[r²SCAN+rVV10] Au_4 cluster on α-cristobalite SiO₂(101) (2.4 OSiMe3/nm², 2.4 OH/nm²), most stable isomer not lying flat on the surface (remark: may include a change of the surface itself; an atom lies within the surface): shortest Au-Au distance in the cluster = 2.52 Å, shortest distance to a surface H atom = 1.89 Å, net Bader charge of the cluster = -0.08 e, total Hirshfeld spin moment of the cluster = 0.0 Bohr magnetons, E_adh (vs. isolated cluster at its as-adsorbed geometry, positive if bound) = 2.16 eV
[r²SCAN+rVV10] 3-atom Au cluster on hydroxylated monoclinic HfO₂(1̄11), with 2.3 terminal OH and 2.3 bridging OH per nm², most stable isomer not lying flat on the surface: shortest Au-Au distance in the cluster = 2.58 Å, shortest distance to a surface O atom = 2.17 Å, net Bader charge of the cluster = -0.16 e, total Hirshfeld spin moment of the cluster = 0.8 Bohr magnetons, E_adh (vs. isolated cluster at its as-adsorbed geometry, positive if bound) = 2.35 eV